When GaAu4Y5 (P4/mmm, tetragonal) is calculated with DFT (r2SCAN), the R(450 nm) is 40 %, the R(550 nm) is 49 %, the R(633 nm) is 53 % and the R(650 nm) is 54 %.